{"formula": "V2PtSe6", "sg": "C2/m, No. 12", "case": "2D sheet, 1-layer-thick film", "xc": "r2SCAN+D3(BJ)", "average distance from each atom to its closest neighbor [angstrom]": 2.478, "separation of the outermost nuclei along the surface normal [angstrom]": 3.287, "lattice constant a [angstrom]": 3.444, "b [angstrom]": 18.35}
{"formula": "InSc2N3 (001) surface", "sg": "Cmcm, No. 63", "case": "9.1 Å thick", "xc": "HSEsol", "electron affinity χ [eV]": 2.12}
{"formula": "orthorhombic WB", "xc": "TM", "density of states N(E) averaged over approximately EF ± 0.2 eV [states/eV per atom]": 0.399, "Fermi-surface average of vF [10⁵ m/s]": 6.542}
{"formula": "rock-salt SrS", "sg": "Fm-3m, No. 225", "xc": "MACE-MPA-0 (machine-learned potential)", "E_f [eV atom⁻¹]": -2.15, "expt.": "formation enthalpy -453 kJ/mol"}
{"formula": "Sb2OSSe", "sg": "C2/m, No. 12", "case": "Se_Sb^{0} (3-fold site), supercell of 30 atoms", "xc": "TASK", "calculated largest eigenvalue gap in the neighborhood of the Fermi level [eV]": 1.016, "calculated HOMO-LUMO gap [eV]": 0.000}
{"formula": "Sn3Zr2Se10", "sg": "C2/m, No. 12", "case": "2D sheet, 1-layer-thick film", "xc": "r2SCAN+rVV10+SOC", "remark": "doubtful: it includes the strain energy of another functional's geometry", "E_f [eV atom⁻¹]": -0.80}
{"formula": "Bi2AuY", "sg": "P4/mmm, No. 123", "xc": "vdW-DF-cx", "density of states N(E) averaged over approximately EF ± 0.4 eV [states/eV per atom]": 0.491}
{"formula": "In8P3Sb5", "sg": "R3m", "case": "neutral In vacancy (site 8 of 8), 48-atom cell, from the pure elements", "xc": "PBEsol+D3(BJ)", "remark": "doubtful: it includes the strain energy of another functional's geometry", "formation energy [eV]": 2.72}